Within TASK, NaCu3TiS4 [P-43m] is found to have a directional harmonic mean hole mass ⟨1/m_h*⟩⁻¹ of 0.902 m0. Within HISS+SOC, Au1 Pt1 Sr1 Zn1 [R3m] (on the lattice of SrPtCuZn) is found to have a mean density of states in a window of roughly ±0.2 eV centred on E_F of 0.281 states/eV per atom.